Simulation summary

Cd7HgS8 [No. 156] / r2SCAN meta-GGA / lattice parameter a 4.168 Å / c-axis lattice parameter 27.09 Å
FeCr2Te4 [No. 12], Bi_Te defect (5-fold site), 1 in 16 / DFT (PBEsol) (remark: doubtful) / lattice parameter a 12.95 Å / length of lattice vector b 3.936 Å / c-axis lattice parameter 6.690 Å / average nearest-neighbor distance at the 5-coordinate dopant site 2.783 Å / change in cell volume per atom 0.727 %
Ta5NbAs3P3 [No. 156], B_P defect (site 1 of 3), 1 in 9 / r2SCAN meta-GGA / lattice parameter a 3.350 Å / c-axis lattice parameter 20.30 Å / average nearest-neighbor distance at the 6-coordinate dopant site 2.408 Å / change in cell volume per atom -0.899 %
Nb4Rh5As5 [C2], Fe substituting for Rh (7-fold site), 1 in 10 / r2SCAN meta-GGA / lattice parameter a 13.11 Å / length of lattice vector b 5.933 Å / c-axis lattice parameter 9.283 Å / average nearest-neighbor distance at the 7-coordinate dopant site 2.471 Å / change in cell volume per atom -1.225 %